DFT (r2SCAN) predicts that an O atom (bonded to 1 Ga and 3 Zn; 3.55 Å from the defect) at an O vacancy (charge +2; the missing O was bonded to 1 In, 1 Ga and 2 Zn; nearest metals Ga at 2.0 Å, Zn at 2.1 Å, Zn at 2.2 Å, In at 2.4 Å and Ga at 3.5 Å) in amorphous InGaZnO4 (a-InGaZnO4) (remark: such values missed their lab check; a learned potential made the glass) has a C_Q(¹⁷O) of -2.54 MHz and an asymmetry parameter of the nuclear quadrupole interaction of 0.62.